First-principles data

* 0.25 ML O(fcc)/Ir(111)-(2×2), surface Ir atom (bonded to O and 9 Ir, and to Br of the adsorbate; 1.1 Å below the adsorbate-free surface's top heavy atom) beside intact adsorbed SiBr4, θ = 0.98 nm⁻²: PBEsol ΔSCF on r²SCAN+rVV10 geometries (remark: its lab check passed, but had no case like this; at best metastable, as a reacted form is lower) core-level Ir 4f7/2 binding energy (from the Fermi level, calibrated to one measured line) 60.76 eV, core-level Ir 4f7/2 binding-energy shift (relative to the substrate's own line) -0.05 eV